DFT (LDA) predicts that Mg4ScAg (P4/mmm) has a mean density of states in a window of roughly ±0.2 eV centred on EF of 0.718 states/eV per atom.